Simulation summary

diffusion of the interstitial O along the (112)[1-10] symmetric tilt grain boundary in θ-CuAl2
functional: r²SCAN
remark: not checked against measurements
segregation energy referenced to the identical defect in bulk CuAl₂ (negative values favor segregation): -0.20 eV